Calculated properties

1. (0001) surface of α-quartz SiO2 with 9.7 F per nm², etch step (*O)SiF3 + Cl2(g) → *OCl + SiClF3(g) (Cl2 breaking the last Si-O back bond; once the site has reacted with 1 HF), 1.44 nm² cell: ωB97M-V//r²SCAN+rVV10 with a CCSD(T) cluster correction (remark: not checked against measurements) adsorption energy before reaction (negative if bound) -0.23 eV, reaction energy (from the separated reactants to the separated products) 1.58 eV, reaction energy (from the separated reactants to the adsorbed products, before desorption) 1.36 eV, desorption energy of the gaseous product 0.22 eV